Calculated properties

Calculations on Mg2Zn2S3Te(010) surface (Cm) (film thickness 6.0 Å) with HSE06 hybrid DFT yield a computed smallest direct gap of 3.374 eV.

With r2SCAN+SOC, we obtain for a neutral native Zn interstitial in LaZnSi (P63/mmc) (pure-element reservoirs, 24-atom supercell) a formation energy of 1.27 eV.